DFT results

Formula	Case	Theory	Remark	Result
the reaction SiCl4* → SiCl3* + Cl* on Si-terminated CoSi2(111) precovered with 5.4 Co per nm²	1.12 nm² cell	r²SCAN+rVV10//rev-vdW-DF2	the same calculation in rev-vdW-DF2 missed its lab check on clean surfaces' barriers; may include the slab's own magnetism; the program warned about an electronic state; the saddle is mainly another motion than the bond's breaking	activation energy from the adsorbed reactant 0.23 eV; apparent activation barrier, referenced to the gas-phase reactant -0.74 eV
reaction Ru(hfac)2(CO)2* → Ru(hfac)(CO)2* + hfac* on Ru(0001) precovered with 15.7 Zn per nm²	1.59 nm² cell, hfac: hexafluoroacetylacetonate	optB88-vdW//rev-vdW-DF2	the same calculation in rev-vdW-DF2 missed its lab check on clean surfaces' barriers; DFT didn't follow the whole path	activation energy from the adsorbed reactant 0.97 eV; apparent activation barrier, referenced to the gas-phase reactant 0.31 eV
the reaction CH3* → CH2* + H* on Al-terminated Al3Ta(110) precovered with 8.6 CH3 per nm²	1.4 nm² cell	optB88-vdW//rev-vdW-DF2	the same calculation in rev-vdW-DF2 missed its lab check on clean surfaces' barriers; the layer has a lower arrangement that the search missed; the layer rearranges into a higher form than its reference, and a lower one may exist; a lower path, on which other bonds change too, may exist; the barrier may be too low, as DFT didn't follow the whole path	activation energy from the adsorbed reactant 0.84 eV; change in transition-state energy from the clean surface, with both energies relative to the gas 0.50 eV
the reaction SiH3N(CH3)2* → N(CH3)2* + SiH3* on Si-terminated PtSi(011) (axes b < a < c) precovered with 3.8 CH3 per nm²	1.58 nm² cell	r²SCAN+rVV10//rev-vdW-DF2	the same calculation in rev-vdW-DF2 missed its lab check on clean surfaces' barriers	activation energy from the adsorbed reactant 0.38 eV; change in transition-state energy from the clean surface, with both energies relative to the gas 0.28 eV
scission of surface-bound HCOOH into surface-bound HCO and OH on Mo(110) predosed with I to 5.3 atoms/nm²	A = 1.12 nm²	optB88-vdW//rev-vdW-DF2	the same calculation in rev-vdW-DF2 missed its lab check on clean surfaces' barriers; the layer rearranges into a higher form than its reference, and a lower one may exist	activation energy from the adsorbed reactant 0.25 eV; reverse barrier height, Eb,rev, from products at infinite separation on the surface 1.48 eV; change in transition-state energy from the clean surface, with both energies relative to the gas 0.94 eV
the reaction Ir(cyclo[CCH2CH2CHCHCH2CH2CH])(Cp)* → Ir(Cp)* + cyclo[CCH2CH2CHCHCH2CH2CH]* on Ir(100)	-	r²SCAN+rVV10//rev-vdW-DF2	the same calculation in rev-vdW-DF2 missed its lab check; an adsorbate's ring lies on the surface, and has nearly left its metal; the saddle is mainly another motion than the bond's breaking; further bonds break past the saddle	activation energy from the adsorbed reactant 1.11 eV
reaction Rh(acac)(cod)* → Rh(acac)* + cod* on Rh(211) precovered with 11.2 B per nm²	1.78 nm² cell, acac: acetylacetonate, cod: 1,5-cyclooctadiene	rev-vdW-DF2	this method missed its lab check on clean surfaces' barriers; the surface itself rearranges; the barrier may be far too high, as the path may not begin at the reactant's lowest pose; DFT didn't follow the whole path	activation energy from the adsorbed reactant 0.68 eV
elementary step Al(CH3)F2* + * → Al(CH3)F* + F* on Pt(111)	-	optB88-vdW//rev-vdW-DF2	the same calculation in rev-vdW-DF2 missed its lab check; a bond is so stretched that an adsorbate may be little more than its pieces; the top lies below the separated reactants or products	activation energy from the adsorbed reactant 1.43 eV
Ta(CH3O)4(NH3)(ads) → Ta(CH3O)3(NH3)(ads) + CH3O(ads) on ε-TaN(10-11) (N termination)	-	RPBE//rev-vdW-DF2	the barrier may be too low, as DFT didn't follow the whole path	activation energy from the adsorbed reactant 0.34 eV
reaction cyclo[CH2CH2CH2CHCHCH]* → chd* + H* on Si/Ti-terminated Ti5Si3(0001)	chd: 1,3-cyclohexadiene	r²SCAN+rVV10//rev-vdW-DF2	the same calculation in rev-vdW-DF2 missed its lab check; run without spin, with rev-vdW-DF2's change with spin added; the program warned about an electronic state	activation energy from the adsorbed reactant 0.66 eV
dissociation of adsorbed SiFCH3 into adsorbed CH3 and SiF on the (110) surface of tetragonal MoSi2, Mo/Si-terminated	-	r²SCAN+rVV10//rev-vdW-DF2	the same calculation in rev-vdW-DF2 missed its lab check	activation energy from the adsorbed reactant 0.66 eV
the reaction CH3N(CH)CH2CH2N(CH3)CH3* → CH3N(CH3)CH2CH2NCH3* + CH* on Al-terminated Ni2Al3(10-11)	-	RPBE//rev-vdW-DF2	-	activation energy from the adsorbed reactant 0.82 eV
elementary step CHNH2* → CHNH* + H* on the Al/Cu-terminated η2-CuAl(001) surface, with cell axes ordered b < c < a	-	optB88-vdW//rev-vdW-DF2	the same calculation in rev-vdW-DF2 missed its lab check	activation energy from the adsorbed reactant 0.99 eV
the reaction AlH2I* → AlH2* + I* on Al-terminated D023-ZrAl3(110)	-	rev-vdW-DF2	this method missed its lab check	activation energy from the adsorbed reactant 0.14 eV; apparent activation barrier, referenced to the gas-phase reactant -2.18 eV
reaction CH3* → CH2* + H* on Ni-terminated δ-Ni2Si(100) (axes b < a < c) precovered with 7.6 CH3 per nm²	A = 1.05 nm²	optB88-vdW//rev-vdW-DF2	the same calculation in rev-vdW-DF2 missed its lab check on clean surfaces' barriers; the layer rearranges into a higher form than its reference, and a lower one may exist; the search may have missed a lower arrangement of the layer	activation energy from the adsorbed reactant 0.66 eV; reverse barrier height, Eb,rev, from products at infinite separation on the surface 0.27 eV; change in transition-state energy from the clean surface, with both energies relative to the gas 1.11 eV
the reaction cyclo[CH2CH2CH2CH2CH]* → cyclo[CH2CH2CH2CHCH]* + H* on Si/Ti-terminated C54-TiSi2(131) (axes a < b < c)	-	r²SCAN+rVV10//rev-vdW-DF2	the same calculation in rev-vdW-DF2 missed its lab check	activation energy from the adsorbed reactant 0.80 eV
reaction RuCp2* → Ru(Cp)* + (Cp)* on Al/Ru-terminated RuAl(110)	-	RPBE//rev-vdW-DF2	the path may rise further; only an estimate, as no saddle converged; the reactant is unbound in this method, so this means little	activation energy from the adsorbed reactant 2.25 eV
Co(CO)3(NO)* ⟶ Co(CO)3* + NO* on Co/Si-terminated CoSi(100) with an H areal density of 12.8 atoms per nm²	A = 1.17 nm²	r²SCAN+rVV10//rev-vdW-DF2	the same calculation in rev-vdW-DF2 missed its lab check on clean surfaces' barriers; the layer rearranges into a higher form than its reference, and a lower one may exist; an adsorbed state may be short-lived; it may split as it lands; only an estimate, as no saddle converged; the slab's lower magnetic state isn't used; further bonds break past the saddle	activation energy from the adsorbed reactant 0.96 eV
the reaction SiH2Cl2* → SiHCl2* + H* on Si-terminated TaSi2(10-12) precovered with 6.5 I per nm²	1.53 nm² cell	optB88-vdW//rev-vdW-DF2	the same calculation in rev-vdW-DF2 missed its lab check on clean surfaces' barriers; the surface itself rearranges; an adsorbed state may be short-lived; it may split as it lands; the barrier may be too high, as the path starts above the reactants' lowest state; the layer rearranges into a higher form than its reference, and a lower one may exist; the search may have missed a lower arrangement of the layer	activation energy from the adsorbed reactant 2.83 eV
reaction Ni(iPr-amd)2* → Ni(CH3CH(CH2)NC(CH3)NCH(CH3)CH3)(iPr-amd)* + H* on Al/Ni-terminated NiAl(110) precovered with 4.9 C2H5 per nm²	1.64 nm² cell, iPr-amd: N,N'-diisopropylacetamidinate	RPBE//rev-vdW-DF2	the barrier may be too high, as the path starts above the reactants' lowest state; the reactant is unbound in this method, so this means little	activation energy from the adsorbed reactant 3.41 eV
reaction Al(Me-amd)I* → Al(Me-amd)* + I* on Al/Cu-terminated θ-CuAl2(101)	Me-amd: N,N'-dimethylacetamidinate	rev-vdW-DF2	this method missed its lab check	activation energy from the adsorbed reactant 0.22 eV
surface reaction HfNI_ads → HfI_ads + N_ads on HfN(100) terminated by both Hf and N atoms	-	RPBE//rev-vdW-DF2	-	activation energy from the adsorbed reactant 3.59 eV
reaction Al(CH3)* → Al* + CH3* on Al-terminated Al3Ti(110) precovered with 5.7 Al(CH3) per nm²	A = 1.4 nm²	RPBE//rev-vdW-DF2	the layer has a lower arrangement that the search missed; the barrier may be too high, as the path starts above the reactants' lowest state; the saddle has no imaginary mode on a rigid slab; the search may have missed a lower arrangement of the layer	activation energy from the adsorbed reactant 0.66 eV; change in transition-state energy from the clean surface, with both energies relative to the gas 0.04 eV